Simulation summary

ωB97X-D3(BJ) gives gaseous Ag(C2H4)⁺ (singlet, cation of: (ethylene)silver) a Ag-C distance (center to ligand) of 2.362 Å. r²SCAN predicts that the Ag-C pair (Ag on Cu's site and interstitial C) in Cu (#225) (periodic simulation cell of 108 sites) has a Ag-C distance (in the most stable configuration found) of 3.06 Å. ωB97X-D3(BJ) gives gaseous AgMe⁻ (doublet, anion of: methylsilver) a Ag-C distance of 2.169 Å.